First-principles data

We ran r2SCAN+D3(BJ) on PbCl4 (C2/c) (at 4.5 GPa) and found that its longest Cl bond length in the first coordination shell is 2.386 Å and its change in cell volume is -20.39 %.

We ran r2SCAN on Cs2HgClBr3 (Immm) (+1% biaxial strain in the (100) plane) and found that its longest Cl bond length in the first coordination shell is 2.741 Å and its strain along the (100) plane normal is -0.735 %.